With HSE06 on r2SCAN geometries, we obtain for F-43m InAs with [C_As] = 1.1×10²¹ cm⁻³ (6.25% of As sites) (non-SOC calculation, ordered array of charge-neutral dopants, undoped r2SCAN+rVV10 cell parameters) (remark: not checked against measurements) an εv − εF for the undoped host with a jellium background at matched hole concentration of 0.299 eV.
With HSE06 on r2SCAN geometries, we obtain for InP (F-43m) with Ge replacing 3.12% of the P atoms (6.1×10²⁰ cm⁻³) (non-SOC calculation, ordered array of charge-neutral dopants, undoped r2SCAN+rVV10 cell parameters) (remark: not checked against measurements) a valence band maximum relative to the Fermi level of 0.154 eV and an E_CBM − EF of 1.416 eV.
With HSE06 on r2SCAN geometries, we obtain for GaN:Be (P6₃mc) with [Be] = 9.2×10²⁰ cm⁻³ (2.08% of Ga sites) (periodically repeated neutral dopants, lattice constants fixed at the undoped r2SCAN values, no SOC) (remark: not checked against measurements) a Fermi level depth below the valence band maximum (undoped host, rigid-band approximation, same hole concentration) of 0.138 eV and a density of states at the Fermi energy for a rigid-band model of the pristine host with equal hole density of 1e+22 per eV per cm³.
Calculations on SiGe (F-43m) with Al on 3.7% of the Si sites (8.7×10²⁰ cm⁻³) (ordered alloy, periodic array of neutral dopants, at the undoped r2SCAN lattice, no spin-orbit coupling) with TASK on r2SCAN geometries (remark: not checked against measurements) yield an εv − εF for the undoped host with a jellium background at matched hole concentration of 0.364 eV.
Calculations on GaAs (F-43m) with C replacing 1.56% of the As atoms (3.4×10²⁰ cm⁻³) (periodically repeated neutral dopants, lattice constants fixed at the undoped r2SCAN values, no SOC) with r2SCAN meta-GGA (remark: not checked against measurements) yield a Fermi level depth below the valence band maximum (undoped host, rigid-band approximation, same hole concentration) of 0.143 eV and a density of states at the Fermi energy for a rigid-band model of the pristine host with equal hole density of 3.7e+21 per eV per cm³.
Calculations on GaN (P63mc) with Be on 2.78% of the Ga sites (1.2×10²¹ cm⁻³) (periodic array of neutral dopants, at the undoped r2SCAN lattice, no spin-orbit coupling) with r2SCAN meta-GGA (remark: not checked against measurements) yield an εv − εF for the undoped host with a jellium background at matched hole concentration of 0.159 eV.
Calculations on F-43m InP with [Mg_In] = 1.2×10²¹ cm⁻³ (6.25% of In sites) (non-SOC calculation, ordered array of charge-neutral dopants, undoped r2SCAN+rVV10 cell parameters) with LAK on r2SCAN geometries (remark: not checked against measurements) yield an εv − εF for the undoped host with a jellium background at matched hole concentration of 0.256 eV.
Calculations on 4H-SiC (space group P6₃mc) with 1.56% of the Si atoms replaced by Al (7.6×10²⁰ cm⁻³) (neutral dopant in a periodic supercell, hexagonal site with 4 C neighbors, undoped r2SCAN lattice parameters, 3m site symmetry, without SOC) with TASK on r2SCAN geometries (remark: not checked against measurements; another form is close in energy, and other methods may prefer it) yield a Fermi level depth below the valence band maximum (undoped host, rigid-band approximation, same hole concentration) of 0.138 eV and a density of states at the Fermi energy for a rigid-band model of the pristine host with equal hole density of 8.1e+21 per eV per cm³.
With LAK on r2SCAN geometries, we obtain for 4H-SiC (space group P6₃mc) with 1.56% of the Si atoms replaced by B (7.6×10²⁰ cm⁻³) (neutral dopant in a periodic supercell, hexagonal site with 4 C neighbors, undoped r2SCAN lattice parameters, 3m site symmetry, without SOC) (remark: not checked against measurements; another form is close in energy, and other methods may prefer it) a valence band maximum relative to the Fermi level of 0.130 eV and an E_CBM − EF of 3.098 eV.
With LAK on r2SCAN+rVV10 geometries, we obtain for 2H-MoTe2:As (P63/mmc, [As] = 5.4×10²⁰ cm⁻³, 2.08% of Te sites) (layered crystal in bulk form, neutral dopant superlattice, r2SCAN+rVV10 cell parameters of the undoped host, SOC excluded) (remark: not checked against measurements; the sampled k-points may miss some valleys) an εv − εF for the undoped host with a jellium background at matched hole concentration of 0.121 eV.
Calculations on c-Ge (Fd-3m) containing 1.4×10²¹ Tl atoms per cm³ on lattice sites (3.12 at.%) (periodic array of neutral dopants, at the undoped r2SCAN lattice, no spin-orbit coupling, conduction band edge taken at L) with HSE06 on r2SCAN geometries (remark: not checked against measurements) yield a Fermi level depth below the valence band maximum (undoped host, rigid-band approximation, same hole concentration) of 0.489 eV and a density of states at the Fermi energy for a rigid-band model of the pristine host with equal hole density of 4.7e+21 per eV per cm³.
With HSE06 on r2SCAN geometries, we obtain for Si3Ge:B (P-4m2, [B] = 7.5×10²⁰ cm⁻³, 2.08% of Si sites) (ordered alloy, periodic array of neutral dopants, site beside 4 Si, at the undoped r2SCAN lattice, site symmetry -42m, no spin-orbit coupling) (remark: not checked against measurements; another form is close in energy, and other methods may prefer it) a valence band maximum relative to the Fermi level of 0.294 eV and an E_CBM − EF of 1.109 eV.
With r2SCAN meta-GGA, we obtain for Al-doped Si (Fd-3m, 3.9×10²⁰ cm⁻³, 0.781 at.% substitutional Al) (periodically repeated neutral dopants, lattice constants fixed at the undoped r2SCAN values, no SOC) (remark: not checked against measurements) an εv − εF for the undoped host with a jellium background at matched hole concentration of 0.164 eV.
With TASK on r2SCAN+rVV10 geometries, we obtain for 2H-WSe2:Nb (P63/mmc, [Nb] = 6.7×10²⁰ cm⁻³, 4.17% of W sites) (layered crystal in bulk form, neutral dopant superlattice, r2SCAN+rVV10 cell parameters of the undoped host, SOC excluded) (remark: not checked against measurements; the sampled k-points may miss some valleys) a valence band maximum relative to the Fermi level of 0.269 eV and an E_CBM − EF of 1.617 eV.
Calculations on 2H-WSe2:V (P63/mmc, [V] = 3.2×10²⁰ cm⁻³, 2% of W sites) (layered crystal in bulk form, neutral dopant superlattice, r2SCAN+rVV10 cell parameters of the undoped host, SOC excluded) with r2SCAN on r2SCAN+rVV10 geometries (remark: not checked against measurements) yield a Fermi level depth below the valence band maximum (undoped host, rigid-band approximation, same hole concentration) of 0.200 eV and a density of states at the Fermi energy for a rigid-band model of the pristine host with equal hole density of 2.5e+21 per eV per cm³.
Calculations on 4H-SiC (space group P6₃mc) in which Ga replaces 2.08% of the Si atoms (1.0×10²¹ cm⁻³) (neutral dopant in a periodic supercell, hexagonal site with 4 C neighbors, undoped r2SCAN lattice parameters, 3m site symmetry, without SOC) with LAK on r2SCAN geometries (remark: not checked against measurements; another form is close in energy, and other methods may prefer it) yield a valence band maximum relative to the Fermi level of 0.140 eV and an E_CBM − EF of 3.126 eV.
Calculations on 3C-SiC (F-43m) with In on 6.25% of the Si sites (3.0×10²¹ cm⁻³) (periodic array of neutral dopants, at the undoped r2SCAN lattice, no spin-orbit coupling) with r2SCAN meta-GGA (remark: not checked against measurements) yield an εv − εF for the undoped host with a jellium background at matched hole concentration of 0.261 eV.
With r2SCAN meta-GGA, we obtain for Al-doped Si (Fd-3m, 9.2×10²⁰ cm⁻³, 1.85 at.% substitutional Al) (periodically repeated neutral dopants, lattice constants fixed at the undoped r2SCAN values, no SOC) (remark: not checked against measurements) a valence band maximum relative to the Fermi level of 0.278 eV and an E_CBM − EF of 0.956 eV.
Calculations on GaAs (F-43m) with Cd replacing 3.7% of the Ga atoms (8.1×10²⁰ cm⁻³) (periodically repeated neutral dopants, lattice constants fixed at the undoped r2SCAN values, no SOC) with LAK on r2SCAN geometries (remark: not checked against measurements) yield an εv − εF for the undoped host with a jellium background at matched hole concentration of 0.246 eV.
With LAK on r2SCAN+rVV10 geometries, we obtain for 2H-MoSe2:Ta (P63/mmc, [Ta] = 3.2×10²⁰ cm⁻³, 2% of Mo sites) (layered crystal in bulk form, neutral dopant superlattice, r2SCAN+rVV10 cell parameters of the undoped host, SOC excluded) (remark: not checked against measurements) an εv − εF for the undoped host with a jellium background at matched hole concentration of 0.182 eV.
With LAK on r2SCAN geometries, we obtain for 3C-SiC (F-43m) with Ga on 0.926% of the Si sites (4.5×10²⁰ cm⁻³) (periodic array of neutral dopants, at the undoped r2SCAN lattice, no spin-orbit coupling) (remark: not checked against measurements) a Fermi level depth below the valence band maximum (undoped host, rigid-band approximation, same hole concentration) of 0.068 eV and a density of states at the Fermi energy for a rigid-band model of the pristine host with equal hole density of 9.3e+21 per eV per cm³.
Calculations on GaAs (F-43m) with Ge replacing 1.56% of the As atoms (3.4×10²⁰ cm⁻³) (periodically repeated neutral dopants, lattice constants fixed at the undoped r2SCAN values, no SOC) with r2SCAN meta-GGA (remark: not checked against measurements) yield a Fermi level depth below the valence band maximum (undoped host, rigid-band approximation, same hole concentration) of 0.143 eV and a density of states at the Fermi energy for a rigid-band model of the pristine host with equal hole density of 3.7e+21 per eV per cm³.
With LAK on r2SCAN geometries, we obtain for a 3C-SiC crystal (F-43m) with 3.0×10²¹ boron atoms per cubic centimeter incorporated on 6.25% of its carbon sites (periodically repeated neutral dopants, lattice constants fixed at the undoped r2SCAN values, no SOC) (remark: not checked against measurements) an εv − εF for the undoped host with a jellium background at matched hole concentration of 0.265 eV.
With TASK on r2SCAN geometries, we obtain for GaAs (F-43m) with Si on 6.25% of the As sites (1.4×10²¹ cm⁻³) (periodic array of neutral dopants, at the undoped r2SCAN lattice, no spin-orbit coupling) (remark: not checked against measurements) a Fermi level depth below the valence band maximum (undoped host, rigid-band approximation, same hole concentration) of 0.364 eV and a density of states at the Fermi energy for a rigid-band model of the pristine host with equal hole density of 6.1e+21 per eV per cm³.
Calculations on niobium-doped 2H-MoSe2 (P63/mmc) at a doping concentration of 2.0×10²¹ cm⁻³ (12.5% of Mo sites) (layered crystal in bulk form, neutral dopant superlattice, r2SCAN+rVV10 cell parameters of the undoped host, SOC excluded) with TASK on r2SCAN+rVV10 geometries (remark: not checked against measurements) yield a Fermi level depth below the valence band maximum (undoped host, rigid-band approximation, same hole concentration) of 0.478 eV and a density of states at the Fermi energy for a rigid-band model of the pristine host with equal hole density of 1.4e+22 per eV per cm³.
Calculations on InP (F-43m) with C replacing 3.12% of the P atoms (6.1×10²⁰ cm⁻³) (non-SOC calculation, ordered array of charge-neutral dopants, undoped r2SCAN+rVV10 cell parameters) with r2SCAN meta-GGA (remark: not checked against measurements) yield a Fermi level depth below the valence band maximum (undoped host, rigid-band approximation, same hole concentration) of 0.175 eV and a density of states at the Fermi energy for a rigid-band model of the pristine host with equal hole density of 5.3e+21 per eV per cm³.
With r2SCAN meta-GGA, we obtain for InAs (F-43m) with Be replacing 1.56% of the In atoms (2.8×10²⁰ cm⁻³) (non-SOC calculation, ordered array of charge-neutral dopants, undoped r2SCAN+rVV10 cell parameters) (remark: not checked against measurements) an εv − εF for the undoped host with a jellium background at matched hole concentration of 0.115 eV.
With r2SCAN meta-GGA, we obtain for 4H-SiC (space group P6₃mc) with 0.781% of the Si atoms replaced by Ga (3.8×10²⁰ cm⁻³) (neutral dopant in a periodic supercell, hexagonal site with 4 C neighbors, undoped r2SCAN lattice parameters, 3m site symmetry, without SOC) (remark: not checked against measurements; another form is close in energy, and other methods may prefer it) a valence band maximum relative to the Fermi level of 0.069 eV and an E_CBM − EF of 2.614 eV.
With LAK on r2SCAN geometries, we obtain for Si3Ge:Al (P-4m2, [Al] = 3.8×10²⁰ cm⁻³, 3.12% of Ge sites) (ordered alloy, periodic dopants in charge state q = 0, undoped lattice parameters from r2SCAN, w/o SOC) (remark: not checked against measurements) an εv − εF for the undoped host with a jellium background at matched hole concentration of 0.182 eV.
With TASK on r2SCAN geometries, we obtain for GaN:Be (P6₃mc) with [Be] = 6.1×10²⁰ cm⁻³ (1.39% of Ga sites) (periodically repeated neutral dopants, lattice constants fixed at the undoped r2SCAN values, no SOC) (remark: not checked against measurements) a valence band maximum relative to the Fermi level of 0.094 eV and an E_CBM − EF of 3.065 eV.
With r2SCAN meta-GGA, we obtain for InAs (F-43m) with C replacing 1.56% of the As atoms (2.8×10²⁰ cm⁻³) (non-SOC calculation, ordered array of charge-neutral dopants, undoped r2SCAN+rVV10 cell parameters) (remark: not checked against measurements) an εv − εF for the undoped host with a jellium background at matched hole concentration of 0.115 eV.
With HSE06 on r2SCAN+rVV10 geometries, we obtain for 2H-WS2 (P63/mmc) with V on 4.17% of the W sites (7.7×10²⁰ cm⁻³) (bulk layered crystal, periodic array of neutral dopants, at the undoped r2SCAN+rVV10 lattice, no spin-orbit coupling) (remark: not checked against measurements) an εv − εF for the undoped host with a jellium background at matched hole concentration of 0.469 eV.